According to strained cells' levels (r²SCAN, without spin-orbit coupling), Cu2MgSnS4 (space group P-42m) has an electrons' deformation potential of 3.3 eV. At the r²SCAN+U level, Nb2NiTe2O10 (space group P-1, triclinic) shows a net magnetic moment of 0.00 μB/atom. At the a device simulation on DFT inputs level, KAg3TeSe (space group P-1) (wavelength: 780, thickness: 2000, diameter: 20, bias: 3, gap: HSE06, bands: semilocal, electron mobility: 600) (remark: with an input set by hand) shows a mobility of electrons in the photodiode of 600.0 cm²/(V s). At the PBEsol, with HSE06's band energies level, Mg2BaP2 (space group P-3m1, trigonal) shows an acoustic phonons' share of the electrons' resistance, to the nearest 5% of 10 %, a momentum relaxation time of electrons of 19 fs, an electron mobility from full matrix elements, along the best axis of 100 cm²/(V s), a size of the Seebeck coefficient with 10¹⁸ electrons per cm³, by that model of 480 μV/K, an electrons' density-of-states mass on HSE06's bands of 1.22 mₑ and an acoustic phonons' share of the holes' resistance, to the nearest 5% of 10 %. At the a calculation of effective masses (r²SCAN on HSE06's structure, without spin-orbit coupling) level, zircon-type VLuO4 shows a distance from the electrons' edge to the other spin's of 0.00 eV, an electrons' distance to the next band at their edge of 0.60 eV, a holes' least distance to the next band, among the states near their edge of 0.05 eV, a hole mass in the lightest direction of 4.84 mₑ, a hole mass in the heaviest direction of 8.41 mₑ and a distance from the holes' edge to the other spin's of 0.00 eV. At the r²SCAN+rVV10 level, Al3Pd3Y2Ca (space group Amm2, orthorhombic) shows a formation energy of -0.81 eV/atom. According to r2SCAN, SnSr4O6 (space group R-3c, rhombohedral) has a net magnetic moment of 0.00 μB/atom. At the r²SCAN+rVV10 level, CaAl2Se2S2 (space group R-3m) shows a volume of 24.2 Å³/atom.